DFT results

According to HSE, the (010) surface of AuGaTe3 (space group P-1) (12.8 Å film) has a CBM depth below vacuum of 4.5 eV.
According to HSE12, the (110) surface of InGa2Al2N5 (space group I4mm) (4.3 Å film) has a CBM depth below vacuum of 3.0 eV.
At the HISS level, SiGe(001) (space group P4₁22) (4.2 Å film with H-terminated surfaces) shows a CBM depth below vacuum of 2.7 eV.
According to HISS, KMg₂Cd₂As₃(112̄0) (space group R3̄m) (d_slab = 6.6 Å) has a CBM depth below vacuum of 3.5 eV.
According to r²SCAN, SrCaAuN(110) (space group Cmcm) (d_slab = 10.8 Å) has a CBM depth below vacuum of 2.2 eV.
At the DFT-LDA level, the (11-20) surface of InSbO3 (space group R3m) (8.9 Å film) shows a CBM depth below vacuum of 4.5 eV.
According to DFT-LDA, a Sb dopant on a Se site in a sheet of Ga₂SeS (1 of 8 replaced) has a CBM depth below vacuum of 5.5 eV.
At the r2SCAN+D3(BJ) level, a 2D slab of PtS₂Cl₂ (space group C2/m) (3-layer stack) shows a CBM depth below vacuum of 6.2 eV.
According to r2SCAN+D4, CdZn₄S₄Se(100) (space group I4̄m2) (d_slab = 5.8 Å) has a CBM depth below vacuum of 3.6 eV.
At the WC level, Cd₂Zn₃Se₅(112̄0) (space group R3m) (d_slab = 4.1 Å) shows a CBM depth below vacuum of 3.5 eV.
According to HISS, Rb₂HOBr(100) (space group P2₁/m) (d_slab = 13.1 Å) has a CBM depth below vacuum of 0.7 eV.
At the HSE level, Na₆AsBi(112̄0) (space group P6̄m2) (d_slab = 5.2 Å) shows a CBM depth below vacuum of 2.4 eV.